Computed values

Calculations on SnSiO4 (C2221) with r2SCAN yield an energy of formation of -2.2 eV/atom.
With LDA, we obtain for SbAsS<sub>3</sub> (Pmn2<sub>1</sub>) (remark: doubtful: it includes the strain energy of another functional's geometry) an energy of formation of -0.3 eV/atom.
With PBE+D3(BJ), we obtain for SrCa<sub>2</sub>PbO (P4/mmm) an energy of formation of -1.6 eV/atom.
With PBE, we obtain for TiNbSi2 (Immm) an energy of formation of -0.5 eV/atom.
With PBEsol, we obtain for Ti<sub>2</sub>Al<sub>2</sub>CN (Imm2) an energy of formation of -0.6 eV/atom.
Calculations on TaNbC<sub>2</sub> (R-3m) with PBEsol yield an energy of formation of -0.7 eV/atom.
With r2SCAN, we obtain for LiMg<sub>4</sub>B<sub>3</sub>N<sub>6</sub> (Im-3m) an energy of formation of -0.9 eV/atom.
Calculations on Sb<sub>4</sub>Se<sub>3</sub>Te<sub>3</sub> (Pm) with PBE+D3(BJ) yield an energy of formation of -0.2 eV/atom.
With PBEsol, we obtain for B31 NiSi (remark: doubtful: it includes the strain energy of another functional's geometry) an energy of formation of -0.6 eV/atom. Measurements on it find a formation enthalpy of -20.6 kcal/mol (298 K).
With PBE, we obtain for WMoO6 (P4mm) an energy of formation of -2.0 eV/atom.
Calculations on Sr<sub>2</sub>GaSbO<sub>6</sub> (I4/m) with MACE-MPA-0+D3(BJ) (machine-learned potential) yield an energy of formation of -2.5 eV/atom.
Calculations on B2NP (P3m1) with PBEsol yield an energy of formation of -0.3 eV/atom.
Calculations on khatyrkite (Al<sub>2</sub>Cu) with PET-MAD-S 1.6 (machine-learned potential) yield an energy of formation of -0.2 eV/atom. In experiments on it, the formation enthalpy is -40.2 kJ/mol (θ).
With PET-OMAD-S (machine-learned potential), we obtain for a nanosheet of PdTaNbSe<sub>6</sub> (Cm) (thickness 1 layer) (remark: doubtful: it includes the strain energy of another functional's geometry) an energy of formation of -0.7 eV/atom.
With r2SCAN, we obtain for Sn<sub>2</sub>SiGeO<sub>8</sub> (Pm) (remark: doubtful: it includes the strain energy of another functional's geometry) an energy of formation of -2.0 eV/atom.
With PBEsol, we obtain for SnGe<sub>4</sub>SeTe<sub>4</sub> (R3m) an energy of formation of -0.2 eV/atom.